DFT results

LiPdAu (P-4m2, tetragonal) (2 + 2 superlattice) was studied in PET-MAD-S 1.6 (machine-learned potential), where its formation energy equals -0.31 eV/atom. Within TPSS, KBaSb (P63/mmc) is found to have a volume of 39.5 Å³/atom. TiNbCo4 (F-43m, cubic) (1 + 1 superlattice) was studied in r2SCAN, where its magnetic moment equals 0.89 μB/atom. Within PBEsol, VAu2 (C2/m) is found to have a formation energy of -0.03 eV/atom. Within CHGNet 0.3.0 (machine-learned potential), InCrFBrCl (Pmmm, orthorhombic) (3 + 3 superlattice) is found to have a volume of 24.4 Å³/atom. Within PBEsol, Sc4RuCu2Ga (R-3m, rhombohedral) is found to have a volume of 16.8 Å³/atom. RuWO4 (Cmmm, orthorhombic) (1 + 1 superlattice) was studied in HSE06, where its computed band gap equals 0.00 eV. MgLuAu2Zn2 (P-3m1, trigonal) was studied in vdW-DF-cx (remark: doubtful: it includes the strain energy of another functional's geometry), where its formation energy equals -0.54 eV/atom.